## NiWO4 [P2/c], (001) surface, 4.9 Å film
DFT (PBEsol) results
VBM depth below vacuum: 6.51 eV

## (001)-oriented B1 RbBr surface, 6.8 Å slab
SCAN results
VBM depth below vacuum: 6.13 eV